{"formula": "Mg₂Au₅Zn", "sg": "Pbam, no. 55", "xc": "DFT-r2SCAN", "maximum ρλ over the transport axes [×10⁻¹⁶ Ω m²]": 12.0}